DFT results

Calculations on a substrate-free Hf₀.₅Zr₀.₅O₂ film with a thickness of 6 cation layers, cut parallel to the (001) plane of the polar Pca21 crystal (polar axis: c, ordering: alternate Hf/Zr planes, positive face: F⁻ added, negative face: O → F, count on each face: 1 per 26 Å² cell) with r2SCAN on r2SCAN+rVV10 geometries (remark: not checked against measurements; rough, as the bare film leaves this phase) yield an energy change from the bare film (per pair of charges put on the faces, taking up HF and giving off H2O, negative if favorable) of -1.372 eV.